Calculated properties

crystal	symmetry	method	result
RhNi$_{2}$Te$_{6}$	P-31m, #162	DFT (PBEsol)	elastic stiffness coefficient c$_{33}$ 72.43 GPa; elastic stiffness coefficient c$_{44}$ 24.42 GPa; isotropic Poisson ratio (VRH) 0.303; longitudinal acoustic velocity (polycrystalline average) 3.543 km s⁻¹; shear sound speed (polycrystalline) 1.883 km s⁻¹; elastic-constant Debye temperature T$_{D}$ 222.3 K
TiTa5Ni2	P-4m2	DFT (PBEsol)	elastic stiffness coefficient c$_{33}$ 395.6 GPa; elastic stiffness coefficient c$_{44}$ 76.06 GPa; ω$_{max}$(Γ) of the simulation cell 350.8 cm^-1; isotropic Poisson ratio (VRH) 0.291; longitudinal acoustic velocity (polycrystalline average) 4.919 km s⁻¹; shear sound speed (polycrystalline) 2.670 km s⁻¹
Ta4GaC3	P63/mmc	DFT (PBEsol)	elastic stiffness coefficient c$_{33}$ 390.7 GPa; elastic stiffness coefficient c$_{44}$ 187.1 GPa; isotropic Poisson ratio (VRH) 0.241
Ta$_{4}$Nb$_{2}$VC$_{7}$	R3m, #160	DFT (PBEsol)	elastic stiffness coefficient c$_{33}$ 566.1 GPa; elastic stiffness coefficient c$_{44}$ 261.7 GPa; isotropic Poisson ratio (VRH) 0.226
HfTiAs	I4/mmm, #139	DFT (r2SCAN)	elastic stiffness coefficient c$_{33}$ 279.7 GPa; elastic stiffness coefficient c$_{44}$ 67.02 GPa; isotropic Poisson ratio (VRH) 0.284; longitudinal acoustic velocity (polycrystalline average) 5.119 km s⁻¹; shear sound speed (polycrystalline) 2.812 km s⁻¹; elastic-constant Debye temperature T$_{D}$ 361.2 K
Ni4ZnAl3	P4/mmm	DFT (PBEsol)	elastic stiffness coefficient c$_{33}$ 202.5 GPa; elastic stiffness coefficient c$_{44}$ 125.4 GPa; isotropic Poisson ratio (VRH) 0.332
Ni$_{3}$InAl$_{2}$	P4/mmm, #123	DFT (PBEsol)	elastic stiffness coefficient c$_{33}$ 236.0 GPa; elastic stiffness coefficient c$_{44}$ 87.55 GPa; isotropic Poisson ratio (VRH) 0.309; longitudinal acoustic velocity (polycrystalline average) 5.783 km s⁻¹; shear sound speed (polycrystalline) 3.042 km s⁻¹; elastic-constant Debye temperature T$_{D}$ 433.0 K
MgBePbGeP$_{4}$	I-4, #82	DFT (PBEsol)	elastic stiffness coefficient c$_{33}$ 99.13 GPa; elastic stiffness coefficient c$_{44}$ 48.42 GPa; ω$_{max}$(Γ) of the simulation cell 569.2 cm^-1; enthalpy of mixing ΔH$_{mix}$ from the I-4 end members MgBePb$_{2}$P$_{4}$ and MgBeGe$_{2}$P$_{4}$ -13.78 meV atom⁻¹; isotropic Poisson ratio (VRH) 0.277; longitudinal acoustic velocity (polycrystalline average) 5.242 km s⁻¹